Rb3CeY2O6 (space group C2/m) was studied in r2SCAN+U, where its mean electron effective mass equals 0.64 m_e.